First-principles data

rev-vdW-DF2 predicts that Al(acac)Cl2 adsorbed on Al/Sc-terminated Al3Sc(111) (acac: acetylacetonate) has a nearest-neighbor distance from adsorbate Al to surface Al of 2.67 Å, a shortest Al-Sc distance (adsorbate Al, surface Sc) of 3.15 Å, a shortest O-Al distance (adsorbate O, surface Al) of 1.87 Å, a shortest O-Sc distance (adsorbate O, surface Sc) of 2.15 Å, a shortest Cl-Sc distance (adsorbate Cl, surface Sc) of 2.63 Å and a d_Al–C of the adsorbed species of 2.08 Å.
rev-vdW-DF2 predicts that Al(acac)(CH3) adsorbed on Al-terminated θ-CuAl2(001) (acac: acetylacetonate) has a nearest-neighbor distance from adsorbate Al to surface Al of 2.67 Å, a shortest C-Al distance (adsorbate C, surface Al) of 2.17 Å, a shortest O-Al distance (adsorbate O, surface Al) of 1.86 Å, a d_Al–C of the adsorbed species of 1.96 Å, a longest C-C bond length in the adsorbate of 1.52 Å and a longest intra-adsorbate Al-O bond length of 1.87 Å.